At the r²SCAN level, RuHfTe (F-43m, #216) shows a net moment of 0.00 μB/atom. According to r²SCAN, Pt3Th6Ba (P63mc, #186) has a net moment of 0.00 μB/atom. At the r²SCAN level, FeCuNa2O4 (P21/m, #11) shows a net moment of 0.00 μB/atom. At the r²SCAN level, Fe3MnW2 (P63/mmc, #194) shows a net moment of 0.35 μB/atom. According to r²SCAN, Fe2CsO4 (P-62c, #190) has a net moment of 0.00 μB/atom. According to r²SCAN, Ga3MnLa (I-4m2, #119) has a net moment of 0.79 μB/atom. At the r²SCAN level, Th3YAs4 (Pm-3m, #221) shows a net moment of 0.00 μB/atom. According to r2SCAN+rVV10, Ag2SiTe3 (Imm2, #44) has a net moment of 0.00 μB/atom. According to r²SCAN, double perovskite LuBa2SbO6 has a net moment of 0.00 μB/atom. According to HSE06+D3, barium orthoplumbate (Ba2PbO4) (I4/mmm, #139) has a net moment of 0.00 μB/atom. According to r2SCAN+rVV10, Al2O2ClF (Pmmn, #59) has a net moment of 0.00 μB/atom. According to r²SCAN, Ni2SiAs (P21/m) has a net moment of 0.00 μB/atom.